| compound | system | functional | remark | initial-state part of BE(O 1s) − BE(substrate O 1s) [eV] |
|---|---|---|---|---|
| hydroxylated (0001) surface of hexagonal La2O3 with 10.0 OH groups per nm² | O atom (in C8H20N2OTa; bonded to H and Ta; accepting an H bond from O) of the adsorbed product of the step O-Ta(NtBu)(NEt2)2* + H2O → O-Ta(NtBu)(NEt2)(OH)* + HNEt2 (earlier: Ta(NtBu)(NEt2)3 binds at O-H and loses NEt2 as HNEt2), coverage 0.83 per nm² | r²SCAN ΔSCF on r²SCAN+rVV10 geometries | its lab check passed, but had no case like this; one of several forms of this termination; the surface is metastable, as it has a lower form; the substrate's O line converged slowly; the product may have lower forms | 1.77 |